Simulation summary

We ran DFT (PBEsol) on MgPd4In3 (I4/mmm) and found that its mean density of states in a window of roughly ±0.4 eV centred on E_F is 0.348 states/eV per atom.

When the orthorhombic Cd2ZnSeTe2(100) surface (Cmc21, no. 36) (19.8 Å thick film) is calculated with DFT (LDA), the electron affinity is 4.55 eV.

When the tetragonal SrLa5In4(110) surface (P4/mmm, no. 123) (5.5 Å thick film) is calculated with r²SCAN+D3(BJ)-ATM+SOC, the workfunction is 2.97 eV.

We ran DFT (r2SCAN) on a neutral zinc-site vacancy (site 1 of 2) in orthorhombic Cs2Zn3S4 (Ibam, no. 72) (vs. pure elements, 36 atoms/cell) and found that its energy of formation is 4.41 eV.

We ran PBEsol+DMFT on VSn4S5Se5 (P3m1) and found that its long-time d-shell moment in the paramagnet (maximum over sites) is 1.443 μB and its maximum instantaneous local moment of a d shell is 2.135 μB.

When a tungsten substitutional on silicon in cubic Co2FeSi (Fm-3m, no. 225) (1/8 substitution) is calculated with SevenNet-0 (machine-learned potential), the substitutional energy is 1.91 eV.

We ran r²SCAN+SOC on a neutral germanium-on-vanadium antisite in cubic V6WGe (Pm-3, no. 200) (vs. pure elements, 32 atoms/cell) and found that its energy of formation is 0.58 eV.

We ran PET-OMAD-S (machine-learned potential) on tetragonal Ga2VPO8 (P-4, no. 81) and found that its average volume per atom is 16.8 Å³/atom.